Simulation summary

Calculations on near-interface N_O in an a-Al2O3/a-In3GaZn2O8 stack (distance to interface 1 = 0.1 Å, in a-In3GaZn2O8, nearest neighbors 1 × Al, 1 × Ga, 1 × In) with TASK (remark: one site in one model; includes a wider rearrangement of the stack; not converged with the cell's size; its depth differs with its charge; the same calculation in HSE06 missed its lab check) yield an effective correlation energy U (charge +1) of -1.09 eV.

Calculations on C on N's site next to S on N's site in wurtzite AlN (space group P63mc) (in its lowest form at each charge) with r²SCAN (remark: not checked against measurements) yield a lowest principal value of the elastic dipole (positive if it expands the crystal) (charge 0) of 19.0 eV, a middle principal value of the elastic dipole (positive if it expands the crystal) (charge 0) of 22.2 eV and a highest principal value of the elastic dipole (positive if it expands the crystal) (charge 0) of 22.2 eV.

With PBEsol on HSE06 geometries, we obtain for a Mn_B center in cubic BN (charge +2, spin 1, about Td symmetry, nucleus: Mn with 4 N at 1.73 Å, part of the defect and with the most spin) a net spin on the atom (in its Voronoi cell) of 1.837 electrons.

Calculations on a V_Al-Zn_Al pair in corundum (Al2O3) (charge -1, spin 3/2, about C1 symmetry, nucleus: O with 3 Al at 1.82 to 2.01 Å and 1 Zn at 2.13 Å, 5.6 Å from the atom with the most spin) with DD-PBE0 on HSE06 geometries (remark: the ground state is unsure) yield an isotropic ¹⁷O hyperfine coupling a of -8.81 MHz, an axial ¹⁷O hyperfine coupling b (A∥ = a + 2b) of -5.31 MHz, a quadrupole coupling eQVzz/h of ¹⁷O of 2.45 MHz and a net spin on the atom (in its Voronoi cell) of 0.089 electrons.

Calculations on a polar orthorhombic Hf0.5Zr0.5O2(111) thin film (space group Pca2_1) with platinum (111) top and bottom electrodes shorted together (6 cation planes thick, ordered alloy, fcc Pt strained to fit the film, abrupt single-domain model, polarization counted from cubic fluorite, with Y in place of all the outermost cations and 1/2 O removed for each outermost cation at its top interface, polarized toward the top interface) with HSE06 band edges on the r2SCAN+rVV10 line-up (remark: this method missed its lab check; an electrode reconstructed) yield an electron barrier (interface that the polarization points away from) of 2.78 eV, an electron barrier (interface that the polarization points toward) of 3.13 eV, a hole barrier (interface that the polarization points away from) of 2.90 eV and a hole barrier (interface that the polarization points toward) of 2.56 eV.

Calculations on intact adsorbed MoOCl4 on CoSi2(111) (bare, Si-Co-Si termination) (surface coverage 0.91 nm⁻²) with r2SCAN on r2SCAN+rVV10 geometries (remark: partly dissociated, with a bond stretched by over 18%; at best metastable, as a reacted form is lower) yield a work function with the adsorbate of 5.59 eV.

With PBEsol on HSE06 geometries, we obtain for an O_i-Zr_In pair in bixbyite In2O3 (charge 0, spin 1/2, on the In site with 6 O at a mean 2.19 Å, about C1 symmetry, nucleus: In with 6 O at 2.13 to 2.27 Å, 3.11 Å from the atom with the most spin) (remark: this charge is never the stable one; the isotropic part lacks core polarization) an isotropic ¹¹⁵In hyperfine coupling a of -49.2 MHz and an axial ¹¹⁵In hyperfine coupling b (A∥ = a + 2b) of -1.07 MHz.

Calculations on an O atom (bonded to 1 In and 2 Zn; 3.41 Å from the defect) at interstitial H (charge +1; as a hydroxyl; nearest metals Zn at 2.5 Å, Zn at 2.5 Å, In at 2.7 Å, In at 3.0 Å and In at 3.0 Å) in amorphous In-Zn oxide (In:Zn = 1:1) with r²SCAN (remark: such values missed their lab check; a learned potential made the glass) yield a quadrupole coupling C_Q of ¹⁷O of -3.25 MHz and a field-gradient asymmetry η of 0.77.

With PBEsol ΔSCF on r2SCAN+rVV10 geometries, we obtain for an O atom (bonded to O, and to Ti of the surface; one of 2 alike) of intact adsorbed O2 on NH-terminated TiN(111) (1 ML of NH on the sites of the next N layer) (surface coverage 1.08 nm⁻²) (remark: its lab check passed, but had no case like this; an idealized termination; a bond of the surface opens) a core-level O 1s binding energy (from the Fermi level, calibrated to one measured line) of 531.13 eV.

Calculations on the first-order saddle point in the aqueous H3O⁺ acid hydrolysis of the Ti-O bond of the Ti(OH)F2-OTi(OH)3 cluster modelling TiO2 (3 further explicit waters, etchant at 1 mol/L, hydrolysis; at this point: Ti-O breaks) with ωB97M-V/SMD//B3LYP-D4 yield a Ti-O Wiberg bond order (bond to the leaving group) of 0.03, an intrinsic atomic orbital charge on the central Ti of 1.61 e and an intrinsic atomic orbital charge on the leaving O of -0.73 e.

Calculations on an O atom (bonded to 3 Ga at 1.84 to 1.99 Å) in amorphous Ga-Zn oxide (Ga:Zn = 5:1) (defect-free, quenched sample 4) with r²SCAN (remark: such values missed their lab check; a learned potential made the glass) yield a quadrupole coupling C_Q of ¹⁷O of 5.38 MHz and a field-gradient asymmetry η of 0.32.

With B3LYP-D4/C-PCM, we obtain for the aqueous cleavage of the Ge-O bond of GeH2(GeH3)-OH (a cluster model of germanium) by HF with H3O⁺ (explicit solvation by 3 extra waters, 1 molar etchant in preassociated form, associative channel) (remark: this method missed its lab check; rough, as its top isn't a saddle) a Gibbs energy rise at 25 °C (between the two points that set ωB97M-V's barrier) of 13.7 kJ/mol.